PBE+D3(BJ) predicts that ZnPbTe2 (P-6m2, hexagonal) has a ΔEf of -0.11 eV atom⁻¹. HSE06@PBE predicts that yttrium orthotantalate (P-4m2, tetragonal) has a calculated energy band gap of 4.38 eV. When YTaO4 (phase not stated) is measured, the optical gap is 5.2 eV (luminescence excitation spectrum). PET-OMAD-S (machine-learned potential) gives NbTiN2 (P4/mmm, tetragonal) a ΔEf of -1.56 eV atom⁻¹. GGA-PBE predicts that GaBAsSb (R3m) has a Fermi velocity averaged over the Fermi surface of 8.981 10⁵ m/s, an elastic constant C11 of 139.8 GPa, an elastic constant C12 of 58.29 GPa, an elastic constant C13 of 17.86 GPa, an elastic constant C33 of 65.63 GPa and an elastic constant C44 of -4.19 GPa. r2SCAN meta-GGA gives Ge2SiN4 (Pm, monoclinic) (+3.6% shear deformation between [001] and [010]) an energy relative to the unstrained structure of 3.792 meV/atom and a τ of 2.894 GPa. GGA-PBEsol gives Sn4As3 (R-3m, rhombohedral) (uniaxial [1-100] strain of +3.6%) a unit cell dimension a of 4.184 Å, a unit-cell parameter c of 35.45 Å, a crystal density of 6.646 g/cm^3, an average nearest-neighbor distance of 2.807 Å, a shortest center-to-vertex distance in the Sn coordination polyhedron of 2.770 Å and a longest Sn bond length in the first coordination shell of 3.045 Å. Measurements on unstrained Sn4As3 (laitakarite type, R-3m) find a = 4.09, c = 36.06 Å. DFT-LDA predicts that Au3Pd2Pt2Rh (P2/m, monoclinic) (remark: doubtful) has a net spin moment of 0.00 μB/atom. GGA-PBE gives Ga3AlO6 (Cm) (+2% biaxial strain in the (001) plane) an energy relative to the unstrained structure of 8.155 meV/atom and a mean biaxial stress (tension positive) of 6.413 GPa. GGA-PBEsol predicts that TiZrSr2O6 (I4/m, tetragonal) (under biaxial strain of -0.75% in the (100) plane) has a unit-cell parameter c of 8.024 Å, a crystal density of 5.390 g/cm^3, an average nearest-neighbor distance of 2.089 Å, a shortest center-to-vertex distance in the Zr coordination polyhedron of 2.064 Å, a longest Zr bond length in the first coordination shell of 2.077 Å and a strain perpendicular to the (100) plane of 0.568 %. GGA-PBE gives Rb2MoO4 (C2/m) (+1.5% uniaxial strain along [100]) (remark: doubtful: it includes the strain energy of another functional's geometry) an energy relative to the unstrained structure of -0.973 meV/atom. GGA-PBE gives Hf2Si4CGe5 (P3m1, trigonal) a crystal density of 6.292 g/cm^3, an average nearest-neighbor distance of 2.343 Å, a unit cell dimension a of 3.275 Å, a unit-cell parameter c of 24.00 Å and a mean bond length between the Hf site and its 4 nearest neighbours of 2.814 Å. r2SCAN meta-GGA predicts that Cr3RbF10 (Pmma, orthorhombic) has a largest local magnetic moment (spin contribution) of 2.860 Bohr magnetons. DFT-LDA predicts that SnCdGe2O7 (C2, monoclinic) (uniaxial [100] strain of +1%) has a calculated energy band gap of 1.79 eV. MACE-MPA-0 (machine-learned potential) predicts that Zn2SSe (R-3m) has a min. optical phonon freq. at Γ (imag. as negative) of -68.80 cm^-1. HSE03 predicts that a nanosheet of GaInSe2 (uniaxial strain of +0.8% parallel to the shortest primitive vector) has a calculated lowest direct bandgap of 2.060 eV. rev-vdW-DF2 predicts that mercuric telluride (P3_221, trigonal) has a calculated energy band gap of 0.39 eV. In experiments on HgTe (F-43m), the band gap is 0.0 eV (300 K). GGA-PBEsol gives Se2MoO9 (Cmmm, orthorhombic) (external pressure of 3 GPa) a longest Se bond length in the first coordination shell of 1.831 Å and a ΔV/V0 of -2.297 %. GGA-PBEsol predicts that ZrHfAl4C5 (R3m, rhombohedral) (under biaxial strain of -2% in the (0001) plane) has a unit cell dimension a of 3.255 Å, a unit-cell parameter c of 41.12 Å, a crystal density of 5.779 g/cm^3, an average nearest-neighbor distance of 2.056 Å, a shortest center-to-vertex distance in the Hf coordination polyhedron of 2.297 Å and a longest Hf bond length in the first coordination shell of 2.328 Å. r2SCAN meta-GGA gives AlGaNP (R3m, rhombohedral) (external pressure of 5 GPa) (remark: without LO-TO splitting) an ω_max(Γ) of 581 cm^-1. GGA-PBEsol gives iron thiogermanate (Fd-3m, cubic) a density of states N(E) averaged over approximately EF ± 0.4 eV of 0.565 states/eV per atom. HSE06 hybrid DFT predicts that scandium orthotantalate (P-4m2, tetragonal) has a calculated lowest direct bandgap of 4.405 eV. GGA-PBEsol gives alpha-quartz germanium oxide a crystal density of 4.275 g/cm^3, an average nearest-neighbor distance of 1.751 Å, a unit cell dimension a of 4.977 Å, a unit-cell parameter c of 5.685 Å and a closest interatomic contact involving germanium of 1.751 Å. When it is measured, the density is 4.228 g/cm³ (hexagonal, α-quartz type) and a = 4.985, c = 5.648 Å (trigonal). DFT-LDA gives a sheet of CaCl2 (-1.5% uniaxial strain in its plane, at right angles to a shortest lattice vector) a calculated lowest direct bandgap of 5.837 eV. SCAN gives Mg2CaLi (P4/mmm, tetragonal) (under biaxial strain of +3.6% in the (001) plane) an atomic volume of 26.9 Å³/atom.